Simulation summary

Ba3CaAg4Sn4 in C2 | BLYP (remark: doubtful: it includes the strain energy of another functional's geometry) | E_mix (ref. BaAgSn and CaAgSn, both Imm2) 11.69 meV/atom